Computed values

Within r²SCAN, Zr on Si's site next to interstitial H in α-quartz SiO2 (space group P3221) (net spin 1 μB at charge 0 and 0 μB at charge -1, in a metastable form at charge -1) (remark: one charge is never the lowest (negative U); this method missed its lab check) is found to have an acceptor level (0/−1) above Ev of 4.64 eV and an acceptor level (0/−1) below Ec of 1.97 eV.

Within DD-RSH-CAM, an arsenic-for-oxygen substitution (As(O)) in B-Nb2O5 (space group C2/c) (on the 8f site with 2 Nb neighbours at a mean 1.94 Å) (remark: a lower state may be missing; an unsure finite-size correction; this method missed its lab check) is found to have a transition level (+7/+5) above Ev of 2.62 eV and a transition level (+7/+5) below Ec of 2.20 eV.